crystal, symmetry, case, theory, energy of substitution [eV]
titanium antimonide (Ti3Sb), Pm-3n, "antimony-site tin (Sn_Sb), 1/8 substitution", PET-MAD-S 1.6 (machine-learned potential), 0.62